Computed values

VZrTiS6, sheet | HSE03 | net moment 0.14 μB/atom
VGe3 (space group No. 223) | r2SCAN+rVV10 | net moment 0.49 μB/atom